Simulation summary

Task: estimate the HSE06 result for In2Ga2AlAs3Sb2 (Cm) (remark: doubtful: it includes the strain energy of another functional's geometry).
Answer: mixing enthalpy with respect to R3m Ga4AlAs3Sb2 and R3m In4AlAs3Sb2 9.764 meV/atom